compound, space group, case, functional, remark, ΔEf [eV/atom], lab value
PdRu₉Fe₂, P4/mmm, -, PBEsol, -, 0.16, -
GaCoRuZr, F4̄3m, -, LDA, -, -0.56, -
NbSi₂C₃, P3m1, -, PBEsol, -, -0.06, -
MoTaTi₂C₃, P1̄, "P1̄ ordering, 60% unlike pairs", WC, doubtful: it includes the strain energy of another functional's geometry, -0.73, -
AgCaAsS₄, I4̄, -, PBEsol, -, -0.58, -
PtIrCo₄Ti₂, P4/mmm, -, MACE-MPA-0 (machine-learned potential), -, -0.47, -
Mg2Ga2S2Se3, P-3m1, -, optPBE-vdW, -, -1.05, -
Zn₆S₅Te, R3, -, PBEsol, -, -0.71, -
Li₄Au₃, Immm, -, PET-OMat-S (machine-learned potential), -, -0.54, -
TaLiSe₃, Pnma, -, MACE-MPA-0+D3(BJ) (machine-learned potential), doubtful: it relaxed to a cell whose proportions differ from the given one's by over 8%, -0.76, -
SrMg2PbGe, I4mm, -, optB88-vdW, doubtful: it includes the strain energy of another functional's geometry, -0.46, -
WScMg₂O₆, C2/m, -, PBEsol, -, -2.66, -
Pd₂Pt₅In, I4/mmm, -, SOGGA11, -, -0.20, -
MgCu₂Cl₄, I4̄2m, -, LDA, doubtful: it includes the strain energy of another functional's geometry, -1.12, -
AuNi₆Ag, P4/mmm, -, SOGGA, doubtful: it includes the strain energy of another functional's geometry, 0.15, -
ScGeTaO6, P42nm, -, PBEsol, -, -2.74, -
InBiSi2O7, C2, -, PBEsol, -, -2.19, -
Al₂NiRu, P4/mmm, -, SevenNet-0 (machine-learned potential), -, -0.73, -
ReWTe₄, Pmmn, -, TM, doubtful: it includes the strain energy of another functional's geometry, -0.03, -
zirconium dodecaboride (ZrB₁₂), Fm3̄m, -, HSE06, -, -0.22, -
Mn₂SeTe, P3m1, -, r²SCAN, not the ground state; doubtful: two programs disagree under PBEsol, -0.70, -
Zn₉Se₈, Fm3̄m, -, PBEsol, -, -0.40, -
TiCo3B2, P6/mmm, -, r²SCAN, -, -0.39, -
C₆H₆N₂O₄Se, Cc, -, LDA, doubtful: it includes the strain energy of another functional's geometry, -0.21, -
Al₂B₆P₂Sb₅As, Cm, -, MS-B86bl, doubtful: it includes the strain energy of another functional's geometry, 0.29, -
CoTi₂Si₂, P4/mbm, -, SevenNet-0 (machine-learned potential), -, -0.80, -
Zr4AuC2As, P-6m2, -, r²SCAN, -, -0.99, -
TiSnH₆, Fm3̄m, -, r²SCAN, -, 0.34, -
Mo₄Ti₃Nb₂, P3̄m1, -, SevenNet-l3i5 (machine-learned potential), -, -0.18, -
8H-zinc sulphide, P6₃mc, initial structure: P63mc, r²SCAN, -, -0.98, "ZnS (sphalerite, F-43m): formation enthalpy = -202.9 kJ/mol (298 K)"
InGaN₂, P3̄m1, -, rev-vdW-DF2, -, -0.01, -
Ge₃PO₄F₃, R3, -, HSE06, doubtful: it includes the strain energy of another functional's geometry, -1.95, -